First-principles data

We ran r2SCAN on r2SCAN+rVV10 geometries on a surface Al atom (bonded to 3 O, and to C of the adsorbate; 0.8 Å below the adsorbate-free surface's top heavy atom) beside intact adsorbed CF2 on amorphous Al2O3 with 7.2 OH per nm² (coverage 0.90 per nm²) (remark: one small patch, and a learned potential made the glass; the surface is metastable, as it has a lower form; at best metastable, as a reacted form is lower; a bond of the surface opens) and found that its Bader atomic charge q(Al) in the electronic ground state is 2.43 e and its Bader charge of Al with the core hole (hole charge included) is 2.78 e.